When the point defect Vac_Ni (q = 0) (5-fold site) in strontium rhodium nickel antimonide Sr2RhNi3Sb4 (P-4m2, tetragonal) (30-atom simulation cell) is calculated with DFT-HSE06, the density of states within about 0.4 eV of the Fermi level is 0.425 states/eV per atom.

When Ag substituting for Au (14-fold site) in LaScAu4In2 (R-3m) (1 in 16) is calculated with DFT-r2SCAN, the density of states within about 0.4 eV of the Fermi level is 0.433 states/eV per atom.